Calculated properties

Crystal  Symmetry  Case  Functional  Remark  Work function [eV]
(110) NbRhCuIn surface  F-43m  4.4 Å slab  BLYP  -  3.79
NiBi3  Pnma  (010) surface, 4.1 Å film  PBEsol  doubtful  3.87
Y3MnAl3Si2  P-62m  (10-10) surface, 5.9 Å film  r²SCAN  not the ground state  3.15
Ta3C2  R-3m  (11-20) surface, 10.9 Å film  HSE06  -  3.50
(010) Hf2Se3 surface  C2/c  5.6 Å slab  LDA  -  4.15
(001) Ag2Cu7 surface  I4/mmm  15.2 Å slab  LDA  -  4.87
MoFe2Al  Fm-3m  (110) surface, 4.1 Å film  PBEsol  not the ground state  4.78
(11-20) CaZnGe surface  P-6m2  6.3 Å slab  LDA  -  3.91
TiPo  P63/mmc  (11-20) surface, 9.3 Å film  HSE06  -  3.67
La3Pd6Zn2Al  P-3m1  (10-10) surface, 9.8 Å film  PBEsol  -  3.54
(100) La4Pd2Ag5 surface  P2/m  22.1 Å slab  r2SCAN+SOC  -  3.45
(110) Ru2IrCuAl2 surface  P4/mmm  8.4 Å slab  LDA  -  5.05
(110) IrNiSi surface  F-43m  11.5 Å slab  PBEsol  -  5.07
(11-20) Sc2In2S surface  R-3m  3.5 Å slab  HSE06  -  3.72
TaSi2C3  I-4m2  (100) surface, 9.5 Å film  r²SCAN  -  4.31
(110) Mg5Zn surface  P4/mmm  8.9 Å slab  HSE06  -  3.76
HfMn2  P63/mmc  (10-10) surface, 4.2 Å film  r²SCAN  doubtful: the cell isn't fully relaxed  3.90
(11-20) Ca2Mg2Cu surface  R-3m  5.2 Å slab  HISS  -  3.02
(110) Sc5Ru4Au surface  P4/mmm  9.1 Å slab  PBEsol  -  4.08
(010) Mg2ZrIr3 surface  Cmmm  13.4 Å slab  r2SCAN+SOC  -  4.48
Hf3SiN  -  (110) slab, about 10 Å thick, orientation given in the ordered crystal's axes, with titanium in place of the outermost hafnium  r²SCAN  doubtful  3.50
Y2PtTe  -  (11-20) slab, about 12 Å thick, orientation given in the ordered crystal's axes, with nickel in place of the outermost platinum  PBEsol  -  3.34
VSn4Se10  C2/m  ultrathin sheet, 2 monolayers  WC  doubtful: the cells may differ in a second way, such as a distortion that only some of them made, so their differences needn't come from the stated change  5.41
(11-20) Pd2AuAgSn4 surface  P-3m1  10.4 Å slab  GAM  -  4.21
BaZn2AsSb  P4/nmm  (100) surface, 9.7 Å film  PBEsol  -  3.59
RuN2  Pnnm  (100) surface, 4.1 Å film  PBEsol  -  4.84
VGaO2  -  (11-20) slab, about 8 Å thick, orientation given in the ordered crystal's axes, with indium in place of the outermost gallium  PBEsol  -  3.82
(110) PdNiSb surface  F-43m  8.3 Å slab  r2SCAN+rVV10  -  4.87
(101) Ti4NbCo5 surface  P4/mmm  11.4 Å slab  PBEsol  -  4.00
CaPtZn3  -  (110) slab, t_film ≈ 10 Å, surface ∥ parent {112}_tet, La replacing the outermost Ca  HSE06  -  3.21
Au8Ag  I4/mmm  (110) surface, 6.1 Å film  HSE06  doubtful  4.93
(110) V2Au3 surface  P4/nmm  9.3 Å slab  PBEsol  not the ground state  4.86